monoclinic Cd2Hg3ZnS6 (Cm) | r²SCAN+D4 | average electron effective mass 0.09 m0
trigonal BSeF (P3m1) | rev-vdW-DF2 (remark: doubtful) | average electron effective mass 0.40 m0
trigonal CdTiSeO6 (P312) | r²SCAN | average electron effective mass 0.46 m0
trigonal ordered AgIn0.5Al0.5O2 (P-3m1) | r²SCAN | average electron effective mass 0.38 m0
cubic TaIrGe (F-43m) | WC | average electron effective mass 0.27 m0
CsRbThGeS4 (P2/m) | mBEEF | average electron effective mass 0.87 m0
tetragonal Al2CS (P-4m2) | r²SCAN | average electron effective mass 0.27 m0
tetragonal Li3CuCl4 (I-42m) | r²SCAN | average electron effective mass 0.46 m0
tetragonal MgCa4O5 (I4/m) | r²SCAN (remark: doubtful) | average electron effective mass 0.61 m0
MgSi2O5 (Cmcm) | r²SCAN | average electron effective mass 0.45 m0
orthorhombic BaAlGaPo4 (I222) | r²SCAN+rVV10 | average electron effective mass 0.23 m0
monoclinic Ba2MnH7 (Cm) | WC (remark: doubtful) | average electron effective mass 1.19 m0